Calculated properties

Formula	Space group	System	Theory	Remark	Result	experiment
Mg₂CdZnTe₄	I4̄2m	(001) in-plane biaxial strain of -2%	hybrid DFT (HSE06)	-	lattice constant a 6.283 Å; lattice constant c 26.21 Å; density 4.729 g/cm³; mean distance to the nearest neighbour 2.714 Å; shortest distance from Te to its first shell of neighbours 2.663 Å; longest distance from Te to its first shell of neighbours 2.820 Å	-
Ba₂Li₆In	P3̄m1	-	hybrid DFT (HSE06)	-	lowest optical phonon at the zone centre (negative if imaginary) 61.47 cm⁻¹	-
Fe₃Pd₃Ni₂	Pmmm	-	EAM (force field)	-	volume 12.9 Å³/atom	-
C₅H₁₀N₁₀S₂	P1̄	-	r2SCAN+D3(BJ)	doubtful: two programs disagree under rVV10	hole mass (harmonic mean over directions) 7.778 m_e	-
ferric sulfide	C2/m	-	BLYP	doubtful: the result may owe much to the strain of another method's geometry	magnetic moment 0.52 μB/atom	-
HfZrTaSe₆	P3m1	(0001) in-plane biaxial strain of +1%	DFT (LDA)	-	density of states within about 0.2 eV of the Fermi level 0.339 states/eV per atom	-
Fe₅Co₆Ga	Cmmm	-	MACE-MPA-0 (machine-learned potential)	without LO-TO splitting	highest zone-center phonon 265 cm-1	-
PdAgCuSe4	Imma	-	MACE-MPA-0 (machine-learned potential)	doubtful: it relaxed to a cell whose proportions differ from the given one's by over 8%	bulk modulus 66 GPa	-
SrWAs₃	C2/m	-	DFT (r2SCAN)	-	mean distance from the Sr site to its 13 nearest neighbours 3.486 Å	-
α-tungsten(VI) oxide	P4/ncc	ε_[001] = +1.5%, uniaxial	TPSSh	-	calculated smallest direct gap 1.859 eV; median energy of the optical transitions 5.541 eV	unstrained WO3 (P21/c): smallest direct gap 3.5 eV (direct optical gap, photoelectrochemical)
Mn₅Co₆Si	Immm	-	DFT (PBEsol)	-	magnetic moment 1.74 μB/atom	-
FeSi-type PtAl	-	-	DFT (PBEsol)	-	volume 14.4 Å³/atom	-
Nb6GaBi	Pm-3	-	SCAN	-	calculated band gap 0.00 eV	-
Fe3Ge	Pm-3m	+1% uniaxial strain along [001]	PBEsol+SOC	-	magnetic moment 1.56 μB/atom	unstrained Fe3Ge (cubic L1_2 (ε1), Pm-3m): saturation moment per atom 1.65 μB (0 K)
Ag₂CuAlSe₄	I4̄	+3.6% uniaxial deformation along [001], cell otherwise fixed	DFT (r2SCAN)	-	density of states within about 0.2 eV of the Fermi level 0.789 states/eV per atom; energy relative to the unstrained cell 6.257 meV/atom; uniaxial stress, positive in tension 2.397 GPa	-
LaPdZn	Pnma	+1% uniaxial strain along [001]	BEEF-vdW	-	density of states within about 0.4 eV of the Fermi level 0.679 states/eV per atom	-
Ga4Al3P6As	R3m	-1% biaxial strain in the (10-10) plane	DFT (r2SCAN)	-	volume 20.4 Å³/atom	-
Ta₃MoCo₂Cu₂	P4mm	-	DFT (r2SCAN)	-	formation energy 0.08 eV/atom	-
CaAuSb	P6₃mc	-	DFT (LDA)	-	density of states within about 0.2 eV of the Fermi level 0.077 states/eV per atom	-
SnGa₄O₇	Pc	-	MACE-MPA-0+D3(BJ) (machine-learned potential)	-	shear modulus (Hill average) 26.83 GPa; Young's modulus (Hill average) 67.49 GPa; Poisson's ratio (Hill average) 0.258; longitudinal speed of sound in a polycrystal 4.085 km/s; transverse speed of sound in a polycrystal 2.334 km/s; elastic Debye temperature 318.0 K	-
In₃GaSe₃S	R3m	-	HSE06+D3(BJ)	-	calculated smallest direct gap 1.290 eV	-
Na₂N₂F	C2/m	-	DFT (r2SCAN)	-	mean distance from the Na site to its 8 nearest neighbours 2.485 Å	-
CsAu	Pm-3m	at 4 GPa	rSCAN	-	electron effective mass 0.21 m_e	-
Zr2RhCu3Al2	P3m1	-	PET-OMat-S (machine-learned potential)	-	elastic constant C44 50.82 GPa; Poisson's ratio (Hill average) 0.319; longitudinal speed of sound in a polycrystal 5.434 km/s; transverse speed of sound in a polycrystal 2.804 km/s; elastic Debye temperature 371.9 K	-
Cu9In2Ge	I4/mmm	I4/mmm order with 67% unlike pairs	DFT (PBEsol)	-	bulk modulus 136 GPa	-
SnPtS3Se	Pm	-	HLE16	-	onset of strong absorption (10 per μm) 1.624 eV; reflectance at 589 nm 41.50 %; refractive index at 589 nm 4.266; extinction coefficient at 589 nm 1.199; refractive index at 193 nm 2.175; extinction coefficient at 193 nm 1.479	-
Ir3Co	I4/mmm	+1% uniaxial strain along [001]	hybrid DFT (HSE06)	-	calculated band gap 0.00 eV	-
YAlO₂S	P4mm	(001) in-plane biaxial strain of -2.4%	DFT (PBEsol)	-	volume 14.0 Å³/atom	-
iron diselenide	C2/m	-	DFT (r2SCAN)	-	calculated band gap 0.34 eV	FeSe2 (orthorhombic, Pnnm): band gap 1.0 eV
Sb₂STe₂	Cm	under an applied pressure of 4.5 GPa	r2SCAN+D3(BJ)	-	lattice constant a 14.51 Å; lattice constant b 4.037 Å; lattice constant c 9.057 Å; density 6.666 g/cm³; mean distance to the nearest neighbour 2.712 Å; shortest distance from Te to its first shell of neighbours 2.799 Å	-
Nb₄Mn₄Ni₄Tl₃Ga	P4̄3m	lattice fixed to that of Nb₄Mn₄Ni₄Al₃Ga	DFT (r2SCAN)	-	bulk modulus 288 GPa	-
Pd₆Te	R3̄m	-	PET-OMat-S (machine-learned potential)	-	volume 16.3 Å³/atom	-